Simulation summary

When LiLaZr2N4 (space group Cmcm) is calculated with r²SCAN shifted to the HSE06 gap, the refractive index along the a axis at 589 nm is 3.72, the refractive index along the b axis at 589 nm is 3.18 and the refractive index along the c axis at 589 nm is 3.02. We ran r²SCAN+rVV10 shifted to the HSE06 gap on Cs2MgCdP2 (space group P-4m2) and found that its ordinary-ray index of refraction at a wavelength of 589 nm is 3.01 and its refractive index along the c axis at 589 nm is 2.85. We ran r²SCAN+U shifted to the HSE06 gap on CaAcCr2O8 (space group I-4m2) and found that its ordinary-ray index of refraction at a wavelength of 589 nm is 0.39 and its refractive index along the c axis at 589 nm is 1.29. We ran r²SCAN+rVV10 shifted to the HSE06 gap on C4H8Br4O2Sn (space group Pbcn, #60) and found that its refractive index along the a axis at 589 nm is 1.92, its refractive index along the b axis at 589 nm is 1.83 and its refractive index along the c axis at 589 nm is 1.86. We ran r²SCAN shifted to the HSE06 gap on gamma0-lithium zinc silicate and found that its refractive index n for 589 nm light polarised at 6° to the c axis is 1.64, its refractive index along the b axis at 589 nm is 1.65 and its refractive index (589 nm, nearly ⊥ bc plane) is 1.66. When thallium calcium uranium telluride (Tl3Ca2UTe6) (space group C2/m, #12) is calculated with r²SCAN+rVV10 shifted to the HSE06 gap, the index of refraction at 33° to the a-axis for a wavelength of 589 nm is 2.79, the refractive index n at 32° from [010] (λ = 589 nm) is 2.87 and the refractive index approximately perpendicular to (001) at a wavelength of 589 nm is 3.32. When strontium manganese titanium oxide (Sr2MnTiO5) (space group Ima2, #46) is calculated with r²SCAN+U shifted to the HSE06 gap, the refractive index along the a axis at 589 nm is 2.33, the refractive index along the b axis at 589 nm is 2.16 and the refractive index along the c axis at 589 nm is 2.13. When barium tin phosphide (Ba3Sn2P4) (space group P21/c, #14) is calculated with r²SCAN+rVV10 shifted to the HSE06 gap, the index of refraction at 53° to the a-axis for a wavelength of 589 nm is 3.59, the refractive index along the b axis at 589 nm is 3.87 and the refractive index n for 589 nm light polarised at 31° to the c axis is 3.93. We ran r²SCAN shifted to the HSE06 gap on lithium zinc tungsten oxide (Li2ZnW2O8) (space group P-1, #2) and found that its refractive index n for 589 nm light polarised at 32° to the c axis is 2.10, its index of refraction at 28° to the a-axis for a wavelength of 589 nm is 2.18 and its refractive index n at 59° from [010] (λ = 589 nm) is 2.21. We ran r²SCAN+rVV10 shifted to the HSE06 gap on cesium copper bromide (Cs2CuBr3) (space group C2/c, #15) and found that its index of refraction at 17° to the a-axis for a wavelength of 589 nm is 1.73, its refractive index n for 589 nm light polarised at 41° to the c axis is 1.80 and its refractive index along the b axis at 589 nm is 1.81. When strontium cobalt tantalum oxide (SrCoTaO5) (space group C2/c, #15) is calculated with r²SCAN+U shifted to the HSE06 gap, the refractive index n for 589 nm light polarised at 24° to the c axis is 2.08, the index of refraction at 46° to the a-axis for a wavelength of 589 nm is 2.19 and the refractive index along the b axis at 589 nm is 2.19. When silver metaphosphate (AgPO3) (space group P21/c, #14) is calculated with r²SCAN shifted to the HSE06 gap, the refractive index approximately perpendicular to (001) at a wavelength of 589 nm is 1.73, the index of refraction at 9° to the a-axis for a wavelength of 589 nm is 1.75 and the refractive index along the b axis at 589 nm is 1.76. We ran r²SCAN+rVV10 shifted to the HSE06 gap on ZrGeTe4 (space group Cmc21, #36) and found that its refractive index along the a axis at 589 nm is 4.02, its refractive index along the b axis at 589 nm is 3.75 and its refractive index along the c axis at 589 nm is 4.67. When NaCa2EuF8 (space group I4/mmm) is calculated with r²SCAN shifted to the HSE06 gap, the ordinary-ray index of refraction at a wavelength of 589 nm is 1.43 and the refractive index along the c axis at 589 nm is 1.44. When MnSnGeCl6 (space group P-31c, #163) is calculated with r²SCAN+U+rVV10 shifted to the HSE06 gap, the ordinary-ray index of refraction at a wavelength of 589 nm is 2.24 and the refractive index along the c axis at 589 nm is 2.23. When Bi6O5F8 (space group P1) is calculated with r²SCAN shifted to the HSE06 gap + SOC, the refractive index at 589 nm nearly normal to the ac plane is 2.14, the index of refraction at 21° to the a-axis for a wavelength of 589 nm is 2.22 and the refractive index n for 589 nm light polarised at 22° to the c axis is 2.24. We ran r²SCAN shifted to the HSE06 gap on lead americium fluoride (PbAmF7) (space group P21, #4) and found that its refractive index (589 nm, nearly ⊥ bc plane) is 2.08, its refractive index along the b axis at 589 nm is 2.44 and its refractive index n for 589 nm light polarised at 9° to the c axis is 2.48. We ran r²SCAN shifted to the HSE06 gap + SOC on Bi3PoCl7 (space group P3m1, #156) and found that its ordinary-ray index of refraction at a wavelength of 589 nm is 3.63 and its refractive index along the c axis at 589 nm is 2.62. We ran r²SCAN+rVV10 shifted to the HSE06 gap on Cs2HgBr3Cl (space group Immm, #71) and found that its refractive index along the a axis at 589 nm is 1.92, its refractive index along the b axis at 589 nm is 2.01 and its refractive index along the c axis at 589 nm is 1.97. We ran r²SCAN shifted to the HSE06 gap + SOC on Tl2BaP4O12 (space group I-4, #82) and found that its ordinary-ray index of refraction at a wavelength of 589 nm is 1.72 and its refractive index along the c axis at 589 nm is 1.75. When FrCuVF6 (space group Imma) is calculated with r²SCAN+U shifted to the HSE06 gap, the refractive index along the a axis at 589 nm is 1.69, the refractive index along the b axis at 589 nm is 1.59 and the refractive index along the c axis at 589 nm is 1.69. When potassium actinium neptunium sulfide (K4Ac3NpS8) (space group R-3m, #166) is calculated with r²SCAN+rVV10 shifted to the HSE06 gap, the ordinary-ray index of refraction at a wavelength of 589 nm is 2.30 and the refractive index along the c axis at 589 nm is 2.07. When Sc(NH3)2Cl3 (space group P-1, #2) is calculated with r²SCAN+rVV10 shifted to the HSE06 gap, the refractive index n for 589 nm light polarised at 9° to the c axis is 1.72, the index of refraction at 11° to the a-axis for a wavelength of 589 nm is 1.73 and the refractive index n at 38° from [010] (λ = 589 nm) is 1.74. When barium strontium palladium fluoride (BaSrPdF6) (space group Aea2, #41) is calculated with r²SCAN shifted to the HSE06 gap, the refractive index along the a axis at 589 nm is 1.55, the refractive index along the b axis at 589 nm is 1.55 and the refractive index along the c axis at 589 nm is 1.59. When C5H4N4S (space group Ibam, #72) is calculated with r²SCAN+rVV10 shifted to the HSE06 gap, the refractive index along the a axis at 589 nm is 2.37, the refractive index along the b axis at 589 nm is 2.18 and the refractive index along the c axis at 589 nm is 1.61. When C18H9F4NO2 (space group P-1, #2) is calculated with r²SCAN+rVV10 shifted to the HSE06 gap, the refractive index n at 42° from [010] (λ = 589 nm) is 1.60, the index of refraction at 13° to the a-axis for a wavelength of 589 nm is 1.96 and the refractive index n for 589 nm light polarised at 49° to the c axis is 2.19. We ran r²SCAN+rVV10 shifted to the HSE06 gap on barium erbium telluride (BaEr2Te4) (space group Pnma, #62) and found that its refractive index along the a axis at 589 nm is 3.08, its refractive index along the b axis at 589 nm is 3.23 and its refractive index along the c axis at 589 nm is 3.16. We ran r²SCAN shifted to the HSE06 gap on MoO(P2O7) (space group Pnma, #62) and found that its refractive index along the a axis at 589 nm is 2.11, its refractive index along the b axis at 589 nm is 2.41 and its refractive index along the c axis at 589 nm is 1.98. We ran r²SCAN+rVV10 shifted to the HSE06 gap on C24H18Cl2N4O2 (space group P-1, #2) and found that its index of refraction at 32° to the a-axis for a wavelength of 589 nm is 1.66, its refractive index n for 589 nm light polarised at 19° to the c axis is 2.31 and its refractive index n at 34° from [010] (λ = 589 nm) is 3.75. We ran r²SCAN+rVV10 shifted to the HSE06 gap on sodium thallium plutonium bromide (NaTlPuBr6) (space group P-31c, #163) and found that its ordinary-ray index of refraction at a wavelength of 589 nm is 1.91 and its refractive index along the c axis at 589 nm is 2.00. When PbTiF5 (space group C2/c) is calculated with r²SCAN+U shifted to the HSE06 gap, the refractive index n for 589 nm light polarised at 3° to the c axis is 1.60, the refractive index along the b axis at 589 nm is 1.60 and the refractive index (589 nm, nearly ⊥ bc plane) is 1.63. When K3Rh3NpS8 (space group R-3m) is calculated with r²SCAN shifted to the HSE06 gap, the ordinary-ray index of refraction at a wavelength of 589 nm is 3.16 and the refractive index along the c axis at 589 nm is 2.55.